formula, system, functional, quadrupole coupling constant CQ(²⁷Al) [MHz], atomic spin population (Voronoi partitioning) [electrons]
wurtzite aluminum nitride, "scandium-zirconium pair (ScAl–ZrAl), charge -1, spin 1, about Cs symmetry, nucleus: Al with 4 N at 1.80 to 1.91 Å, 3.2 Å from the atom with the most spin, mean of 2 alike", PBEsol on HSE06 geometries, -4.16, 0.015
corundum (alumina), "aluminum-site tantalum (TaAl), charge 0, spin 1, about C3 symmetry, nucleus: Al with 6 O at 1.84 to 2.00 Å, 3.5 Å from the atom with the most spin, mean of 3 alike", PBEsol on HSE06 geometries, -4.86, 0.005
tetragonal rutile tin dioxide, "aluminum-fluorine pair (AlSn–FO), charge +1, spin 1/2, about Cs symmetry, nucleus: Al with 5 O at 1.85 to 2.04 Å, part of the defect, 2.04 Å from the atom with the most spin", DD-PBE0 on HSE06 geometries, 8.03, -0.009